Simulation summary

r²SCAN gives a Si dangling bond (backed by three O) with added Cl near the interface of nitrided SiO2 on Si(001) (5.9 Å into the a-SiO₂ from interface 1) (remark: one site in one model; shallow levels aren't counted; a lower structure may be missing) a thermodynamically stable charge state across the entire band gap of Si of 0.00 e.

transition-state theory on optB88-vdW//r2SCAN+rVV10 gives tricarbonyl(trimethylenemethane)ruthenium adsorbed on a full inhibitor layer of butanethiol (bound by BuSH + OH* → C4H9S* + H2O; 3.8 per nm²) on non-crystalline RuO₂ skin on Ru(0001) carrying 3.8 OH groups per nm² (native oxide of ruthenium, modelled) (A = 1.57 nm², P = 10 Pa) (remark: not checked against measurements; its electronic state is in doubt; one patch of a glass that a learned potential made; with estimated vibrations) a log10 θ_mol,eq (fractional, non-reactive) at 250 °C of -6.8.